DFT results

Formula, Symmetry, Case, Theory, Ionization potential (IP) [eV]
orthorhombic K2ZnTe2, No. 72, (010) surface, r²SCAN+rVV10, 4.1
Na3VO4, Pmn21, (110) surface, r2SCAN meta-GGA, 5.1
orthorhombic Zr2O(PO4)2, No. 64, (100) surface, r²SCAN+rVV10, 7.8
In6MoO12, R-3, (0001) surface, r2SCAN meta-GGA, 7.1
triclinic MoSb2O6, No. 2, (1-10) surface, r²SCAN+rVV10, 6.5
Sc3MoN4, P2/c, (10-1) surface, r2SCAN meta-GGA, 2.8
Y2FeCrO6, P21/c, (21-1) surface, r²SCAN+U, 5.7
O3-NaScO2, -, (10-14) surface, r2SCAN meta-GGA, 5.0
orthorhombic BaV2O6, No. 21, (001) surface, r2SCAN meta-GGA, 5.6
hexagonal Mg8ZnN6, No. 193, (11-20) surface, r2SCAN meta-GGA, 3.3
Cu2FeGeSe4, I-42m, (001) surface, r2SCAN meta-GGA, 5.2
SrTiTeO6, P312, (2-1-12) surface, r2SCAN meta-GGA, 7.0